HgAl2Po4 (space group I-4), neutral Hg vacancy, 35-atom cell, from the pure elements | DFT (PBEsol) (remark: doubtful) | formation energy: 1.1 eV
Pt2Pd4Ge3 (space group Amm2) | r2SCAN+SOC | formation energy per atom: -0.5 eV per atom